crystal & symmetry & system & theory & remark & result \\
\hline
InAl3As4 & P-43m & Si on In's site, an ordered alloy & r2SCAN & - & d_min(Si–As), q = -1 2.41 Å; Si displacement from the ideal lattice site, charge state -1 1.36 Å \\
SiH3 adsorbed on bare monoclinic HfO2(-111) & - & coverage 0.76 per nm², intact & r²SCAN+rVV10 & not checked against measurements & adsorption energy, negative when adsorption is favourable -1.52 eV \\
Nb2N (niobium subnitride) & P-31m & vacancy-assisted vanadium migration, Nb-site substitutional–vacancy pair, vacancy also on the Nb site & r2SCAN & not checked against measurements & solute–vacancy binding energy (positive = attractive) 0.14 eV \\
germanium–germanium bond cleavage of Ge(OH)3–GeH3 by HF with H3O⁺ in water, modelling germanium & - & with 3 extra water molecules treated explicitly, 1 mol L⁻¹ preassembled etchant, via an associative pathway & LC-ωPBE-D3(BJ)/SMD//B3LYP-D4 & this method missed its lab check; the change with temperature is unreliable; ωB97M-V's barriers for Ge and SiGe are far above those from measured etch rates & per-bond log10 TST rate (rate in s⁻¹) for 1 M preassociated etchant at T = 80 °C -17.8 \\
NiF2 bulk phase & P42/mnm & etch reaction NiF2(s) + HBr(g) → NiFBr(g) + HF(g) & ωB97M-V//r²SCAN+rVV10 & only r2SCAN+rVV10 has a lab check's verdict & net reaction energy per atom removed 2.82 eV \\
amorphous Ga-Zn-O with Ga:Zn = 1:1 & - & O atom (bonded to 1 Ga and 3 Zn at 1.82 to 2.06 Å), pristine structure from quench run 8 & r²SCAN with semicore states & such values missed their lab check; a learned potential made the glass & nuclear quadrupole coupling constant C_Q of ¹⁷O -3.26 MHz \\
HNMe2 adsorbed on TiN(111), with a full layer of F in the places of the next N & - & coverage 1.08 per nm², intact & r²SCAN+rVV10 & not checked against measurements; an idealized termination & adsorption energy, negative when adsorption is favourable -0.36 eV \\
cubic SrTiO3 & Pm-3m & Re on Ti's site & DD-RSH-CAM & this charge state isn't settled & d_min(Re–O), q = +3 1.85 Å; Re displacement from the ideal lattice site, charge state +3 0.00 Å; d_min(Re–O), q = +2 1.83 Å; Re displacement from the ideal lattice site, charge state +2 0.00 Å; d_min(Re–O), q = +1 1.92 Å; Re displacement from the ideal lattice site, charge state +1 0.00 Å \\
Zn-doped polar orthorhombic ZrO2 (Pca2₁) with Zn on 3.12% of cation sites and charge-compensating vacancies on 1.56% of O sites & - & epitaxially strained to the (111) plane of the polar phase at +2% biaxial strain, in its own lowest-energy orientation, single Zr31ZnO63 SQS & r²SCAN+rVV10 & - & ECN of Zn 5.0; average bond length of Zn 2.098 Å; ECN of Zr 6.5; average bond length of Zr 2.149 Å; ECN of O 3.3; average bond length of O 2.149 Å \\
α-cristobalite SiO2(101) with a single-silanol density of 4.9 nm⁻² & - & band of the scissor of SiH2 bonded to Cl and O (one mode per cell) at the reacting site after the step O-SiMe3* + SiH2Cl2 → O-SiH2Cl* + SiMe3Cl (earlier: SiMe3(NMe2) binds at O-H and loses NMe2 as HNMe2), computational cell 1.6 nm² in area & r²SCAN+rVV10 & not checked against measurements; the product may have lower forms & IR intensity per cell with the field normal to the surface 47 km/mol \\
wurtzite gallium mononitride & - & As dopant on a N site paired with a Mn dopant on a Ga site (AsN–MnGa), charge 0, spin 2, about C3v symmetry, nucleus: Ga with 4 N at 1.92 to 1.99 Å, 2.8 Å from the atom with the most spin, mean of 3 alike & HSE06 & - & nuclear quadrupole coupling constant (NQCC) of gallium-69 10.9 MHz; EFG asymmetry (V_xx − V_yy)/V_zz 0.73; spin density integrated over the atom's Voronoi cell 0.003 electrons; N_s↑ − N_s↓ in the atom's PAW sphere 0.001 electrons; local p-channel spin population (PAW-sphere projection) -0.002 electrons; d-orbital spin population in the atom's PAW sphere 0.003 electrons \\
RuAl (ruthenium monoaluminide) & Pm-3m & vacancy-assisted Ta migration, starting from an Ta_Ru–V_Ru pair, whose minimum-energy arrangement puts Ta on the Al sublattice & r2SCAN & not checked against measurements; an upper bound; activation energies built on it missed their lab check & migration barrier in all three dimensions 2.74 eV; maximum saddle-point energy of the dopant-moving jumps, with the lowest dopant–vacancy pair as zero 2.29 eV \\